## a-Al2O3 (7.2 F/nm²), surface Al atom (bonded to F and 4 O, and to F of the adsorbate; 1.8 Å below the adsorbate-free surface's top heavy atom) beside intact adsorbed MoF6, coverage 0.90 per nm²
r2SCAN+rVV10 results
remark: one small patch, and a learned potential made the glass; the surface is metastable, as it has a lower form; at best metastable, as a reacted form is lower
d(Al–F): 1.82 angstrom
d_min(Al–O): 1.82 angstrom
max. Al-O bond distance: 2.02 angstrom
Al–F bond length to the adsorbate: 1.95 angstrom